GaNi8Co4Fe3 (I4/mmm) was studied in r2SCAN meta-GGA, where its mass density equals 8.93 g/cm³, its energy above the lowest-energy combination of other phases equals 57 meV/atom, its crystal binding energy relative to isolated atoms equals 4.67 eV/atom and its DOS at EF equals 0.70 per eV per atom.
Within r2SCAN meta-GGA, IrRh2 (I41/amd) is found to have a volume of 14 A^3/atom.
Cu4AgNa3O8 (Pmm2) was studied in r2SCAN+U, where its four-phonon scattering fraction for heat-carrying modes at room temperature from the Boltzmann transport equation with r2SCAN+U equals 18.0 %.
Within r2SCAN+U, W3Ta2OsAl2Mg2Sr2Ba8O30 (Immm) is found to have a mass density of 7.62 g/cm³ and an energy above the lowest-energy combination of other phases of 67 meV/atom.
Be2SiTe4 (I-42m) was studied in r2SCAN+rVV10, where its volume equals 28 A^3/atom.
Co2VNbNaAs3 (P3m1) (temperature: 300) was studied in Boltzmann equation in PET-MAD, on a structure that the potential relaxed and DFT didn't, where its Tr(κL)/3 at room temperature (BTE, ML interatomic potential) equals 6.17 W m⁻¹ K⁻¹, its lattice contribution to the thermal conductivity at room temperature, maximum over all directions (Boltzmann transport, machine-learnt potential) equals 8.68 W m⁻¹ K⁻¹, its lattice contribution to the thermal conductivity at room temperature, minimized over direction (Boltzmann equation, ML interatomic potential) equals 1.15 W m⁻¹ K⁻¹, its lattice thermal conductivity anisotropy ratio κ_max/κ_min at room temperature (BTE, machine-learned potential) equals 7.53, its MLIP-BTE average κ_lat at room temperature with no isotope scattering equals 6.17 W m⁻¹ K⁻¹ and its average phonon broadening relative to mode frequency at room temperature from the BTE with a machine-learning force field equals 0.93 %.
Within r2SCAN meta-GGA, Ga3Be2Ni6Ti (P4mm) is found to have an enthalpy of formation of -0.4 eV/atom.
Within r2SCAN meta-GGA, IrPt2TeSe5 (Cm) is found to have a net magnetic moment μ of 0.0 Bohr magnetons per atom.
Within r2SCAN meta-GGA, PdFe2 (Cmcm) is found to have a largest local moment of 3.16 μB, a saturation magnetisation μ_0M_s of 1.87 T, an unsigned degree of spin polarisation at EF of 62 % and an energy advantage of parallel spin alignment over the best alternative arrangement of 36 meV per magnetic atom.
Within r2SCAN meta-GGA, Be2Zr2C3 (R-3m) is found to have a resistivity ρ at 300 K of 17 μΩ-cm.
TaO5As (Cmc21) was studied in r2SCAN, for one domain at 0 K, where its unsigned longitudinal piezoelectric modulus d in the c direction equals 2.1 pC/N.
MgV2N3 (R-3m) was studied in r2SCAN meta-GGA, where its shear modulus equals 187 GPa and its modulus of elasticity equals 456 GPa.
Within HSE06+D3, Al2SiTe (I-42d) is found to have a theoretical minimum direct band gap of 1.51 eV, a theoretical band gap with SOC of 1.39 eV, a mass density of 3.43 g/cm³ and an energy above the lowest-energy combination of other phases of 70 meV/atom.
Within HSE06 hybrid DFT, AlFePr2N4 (P21/m) (remark: 4f levels left out) is found to have a theoretical minimum direct band gap of 1.38 eV.
Within r2SCAN meta-GGA, HfSc3N4 (Cmmm) is found to have a volume of 11 A^3/atom.
PbZrO3 (R3c) was studied in HSE06 hybrid DFT, where its theoretical VBM–CBM gap equals 4.1 eV.
Within r2SCAN+rVV10, ScSbTe3 (R3m) is found to have a K0 of 33 GPa.
AuPt2CaB (I4mm) was studied in r2SCAN meta-GGA, where its shear modulus equals 52 GPa and its modulus of elasticity equals 141 GPa.
Tl2Ni2O7 (Imma) was studied in strained cells' levels (r2SCAN, without spin-orbit coupling), where its deformation potential constant E1 for electrons equals 3.5 eV.
Within HSE06 hybrid DFT, ScAsTe3 (C2/m) is found to have a theoretical VBM–CBM gap of 0.5 eV.
MgNb6O16 (Cm) was studied in DFT (PBEsol), where its shear modulus equals 84 GPa and its modulus of elasticity equals 217 GPa.
Within r2SCAN+D4, titanium(IV) sulfide (R-3m) is found to have an energy per unit area required to peel a layer from the bulk of 17.5 meV/Å².
Within r2SCAN+rVV10, the zinc diarsenide (1 0 3) surface (P41212) (remark: perhaps lowered by a distortion) is found to have a surface energy per unit area of 0.8 J m⁻².
The (01-15) surface of Na4F (R-3m) was studied in r2SCAN meta-GGA, where its surface energy per unit area equals 0.2 J m⁻².
SnV2C MAX phase (P63/mmc) was studied in r2SCAN meta-GGA, where its root-mean-square Fermi speed ⟨v_F²⟩^(1/2) equals 4.53 10⁵ m/s.
Al2CaSe4 (Cccm) was studied in DD-r2SCANH with spin-orbit coupling, where its theoretical VBM–CBM gap equals 4.5 eV.
Within r2SCAN, from the Fermi surface, AlGe2 (Pmma) is found to have an average plasma frequency ωp of 4.01 eV.
MoNbO4 (Pbcn) was studied in r2SCAN+U, where its largest local moment equals 1.61 μB, its saturation magnetisation μ_0M_s equals 0.00 T and its energy advantage of parallel spin alignment over the best alternative arrangement equals -205 meV per magnetic atom.
Within r2SCAN meta-GGA, the Y3LaBaSi3O13 (0001) surface (P63) (remark: may be polar) is found to have a surface energy per unit area of 1.7 J m⁻².
Ta3AsSe2 (P-62m) was studied in DFT (PBEsol), where its shear modulus equals 97 GPa and its modulus of elasticity equals 247 GPa.
InCsP (C2/m) (bands: hse06, direction: fastest, kelvin: 300, field: 100, length: 50) was studied in ensemble Monte Carlo (on r2SCAN's valleys corrected by HSE06), where its MC-simulated electron mobility μn along the applied field equals 200 cm2/V·s.
indium monoxide (I4/mmm) was studied in r2SCAN+rVV10, where its volume equals 18 A^3/atom.